DFT results

Compound & System & Functional & Remark & Dopant or impurity segregation energy, bulk Mo substitutional site as zero (negative if trapped) [eV] \\
\hline
Rh at the Σ19 (116) symmetric tilt grain boundary about [11̄0] in bcc Mo & substituting on the most compressed Mo site, one solute atom per 0.61 nm² & r2SCAN meta-GGA & this method missed its lab check & -1.36 \\